DFT results

According to HISS, MoN2F4 [P-1, no. 2] (-0.8% axial strain in the [100] direction) has a maximum atom-resolved spin moment of 1.237 μB.